First-principles data

Hf₂MoSi₂Ti(100) slab in P2₁/m, #11, 13.8-Å-thick slab / r2SCAN+SOC / density of states within about 0.2 eV of the Fermi level: 0.552 states/eV per atom
NbRuP in Pnma, (010) surface, 7.4 Å film / HSE / density of states within about 0.2 eV of the Fermi level: 0.439 states/eV per atom
Nb₃Ru₅Ti₂, thin film exposing the (100) face, film thickness ~13 Å, {211}-oriented with respect to the parent cubic axes, Ni in place of the outermost Ru / HISS / density of states within about 0.2 eV of the Fermi level: 0.323 states/eV per atom
Ta4Mn in I4/m / HSE / density of states within about 0.2 eV of the Fermi level: 0.638 states/eV per atom
Au₅LaY₄(110) slab in P4/mmm, #123, 5.0-Å-thick slab / HISS / density of states within about 0.2 eV of the Fermi level: 0.742 states/eV per atom
Ag₂InZn(100) slab in I4/mmm, #139, 8.3-Å-thick slab / HSE / density of states within about 0.2 eV of the Fermi level: 0.307 states/eV per atom
Ge₂MgSrZn₂, thin film exposing the (11-20) face, film thickness ~9 Å, plane indexed on the ordered lattice / DFT-LDA / density of states within about 0.2 eV of the Fermi level: 0.171 states/eV per atom
CaSbF6 in R-3 / HSE (remark: doubtful: the cells may differ in a second way, such as a distortion that only some of them made, so their differences needn't come from the stated change) / density of states within about 0.2 eV of the Fermi level: 0.560 states/eV per atom
AlAu₆Pd₂(100) slab in C2/m, #12, 21.1-Å-thick slab / r²SCAN / density of states within about 0.2 eV of the Fermi level: 0.305 states/eV per atom
CuLaRuY(110) slab in F-43m, #216, 9.8-Å-thick slab / GGA-PBEsol (remark: doubtful) / density of states within about 0.2 eV of the Fermi level: 0.678 states/eV per atom
Mg4Pt2Ag in R-3m, (0001) surface, 14.2 Å film / LDA+SOC / density of states within about 0.2 eV of the Fermi level: 0.357 states/eV per atom
Hf2PdCu2 in P4/mbm, (100) surface, 13.6 Å film / vdW-DF / density of states within about 0.2 eV of the Fermi level: 0.855 states/eV per atom